Computed values

Compound; Space group; System; Method; Remark; Result
InGaAsSb; P3m1; (11-20) facet, film thickness 8.7 Å; LAK; doubtful: it includes the strain energy of another functional's geometry; surface energy σ 0.5 J/m2
ZrMoS4; Cm; -; GFN1-xTB (tight binding); doubtful: it relaxed to a cell whose proportions differ from the given one's by over 8%; atomic volume 19 Å3/atom
ZrNi5; F-43m; -; optB88-vdW; doubtful; density of states within about 0.4 eV of the Fermi energy 1.047 states/eV per atom
As4P3Br3; Cm; sheet, 2 layers; PBE+D3(BJ); -; "average distance from each atom to its closest neighbor 2.498 angstrom; thickness between the outermost atoms 10.11 angstrom; average interlayer spacing 5.740 angstrom"
ZnPS3; C2/m; nanosheet, layer count 2; r2SCAN+D3(BJ); -; cleavage energy 0.3 J/m2
ordered MgSe0.25Te0.75; P3m1; point defect V_{Mg}⁰ (site 3 of 4), biaxial ε_∥ = -1%, (0001) plane in the ordered lattice's basis, cell size 32 atoms, μ_i at pure-element values; DFT (r2SCAN); doubtful: it includes the strain energy of another functional's geometry; formation energy E_f 5.0 eV
ordered In0.5Al0.5Sb; P3m1; (11-20) facet, film thickness 4.5 Å; optB88-vdW; -; surface energy σ 0.4 J/m2
D022 zirconium trialuminide; I4/mmm; -; DFT (PBE); -; density of states within about 0.4 eV of the Fermi energy 0.360 states/eV per atom
Fe2CoNiB2; Fmm2; -; DFT (PBEsol); -; "density of states within about 0.2 eV of the Fermi energy 0.994 states/eV per atom; spin polarization near the Fermi level -29.33 %; maximum spin magnetic moment on a single atom 1.664 Bohr magnetons"
Ba2TiPbO6; P4mm; -; DFT (PBE); doubtful; "average ε_∞ 5.860; n_avg (long-wavelength limit, mean over directions) 2.421"
SnGe2Se2Te; P3m1; -; DFT (r2SCAN); doubtful: it includes the strain energy of another functional's geometry; heat of formation -0.2 eV atom⁻¹
AlInGaPSb2; C2221; -; DFT (PBEsol); -; calculated minimum vertical band gap 0.173 eV